Q: What does DFT (r2SCAN) give for ReMo2AuBi4O16 in P2, No. 3?
A: The energy of formation is -1.6 eV per atom.

Task: estimate the r2SCAN+rVV10 result for Bi3Te in Pmm2.
Answer: energy of formation 0.0 eV per atom

Task: estimate the DFT (r2SCAN) result for Al4Co5Fe(105) surface in P4/mmm, No. 123.
Answer: work function 4.8 eV

Q: What does r2SCAN+rVV10 give for RuBa3O6 in P2_1/c, No. 14?
A: The energy of formation is -2.3 eV per atom.

Q: What does DFT (r2SCAN) give for Nb5Ge2P in I4/mcm, No. 140?
A: The density is 8.22 g/cm³, the energy above competing phases is 62 meV/atom, the cohesive energy is 6.05 eV/atom and the states at Fermi level is 0.54 per eV per atom.

Task: estimate the DFT (r2SCAN) result for CoFe6Ge in R-3m, No. 166.
Answer: bulk modulus 169 GPa

Task: estimate the DFT (r2SCAN) result for Y2Si2O7 in P21/m.
Answer: net moment 0.0 μB per atom

Q: What does r2SCAN+U give for orthorhombic WO2(111) surface in Pnma, No. 62?
A: The surface energy is 1.4 J/m².

Task: estimate the DFT (r2SCAN) result for Sn3Ga16Zn5As24 in P2, No. 3.
Answer: volume 23 Å³ per atom

Q: What does r2SCAN+rVV10 give for SiH2P2O8 in P1, No. 1?
A: The density is 2.66 g/cm³, the energy above competing phases is -7 meV/atom and the cohesive energy is 5.26 eV/atom.

Task: estimate the the study of a defect (r2SCAN, against HSE06's band edges) result for H(i) in Ta2Sn2ZrGaLiO13 in P2_1, No. 4.
Answer: defect's formation energy in mid-gap, under the growth that favours it -0.22 eV

Q: What does DFT-PBEsol give for Hf21Sc6C25 in R-3m, No. 166?
A: The energy of formation is -0.8 eV per atom.